Simulation summary

HISS run on Al4Rh2Ru [R3m, no. 160], -1% isotropic strain within the (0001) plane finished: theoretical band-gap energy = 0.00 eV
HSEsol run on Ca2LuP3Pt7 [I-4m2, no. 119] finished: theoretical band-gap energy = 0.00 eV